Computed values

H-transfer step from adsorbed CH3 to the Ir(100) surface, CH3* → CH2* + H*; harmonic transition-state theory on optB88-vdW//rev-vdW-DF2 (remark: the same calculation in rev-vdW-DF2 missed its lab check on barriers); base-10 logarithm of the forward reaction rate constant in s⁻¹ at 200 °C: 12.0; base-10 logarithm of the forward reaction rate constant in s⁻¹ at 300 °C: 12.2; base-10 logarithm of the forward reaction rate constant in s⁻¹ at 400 °C: 12.4; log10 of the reverse rate coefficient in s⁻¹ per surface site at 300 °C, for unit coverages of the reacting species: 8.2
the reaction HI* → H* + I* on Mo(110) precovered with 10.7 F per nm², 1.12 nm² cell; harmonic transition-state theory on RPBE//rev-vdW-DF2 (remark: an adsorbed state may be short-lived; the layer has a lower arrangement that the search missed; the layer rearranges into a higher form than its reference, and a lower one may exist; the saddle is mainly another motion than the bond's breaking; the reactant is unbound in this method, so this means little); base-10 logarithm of the forward reaction rate constant in s⁻¹ at 200 °C: 13.0; base-10 logarithm of the forward reaction rate constant in s⁻¹ at 300 °C: 13.1; base-10 logarithm of the forward reaction rate constant in s⁻¹ at 400 °C: 13.1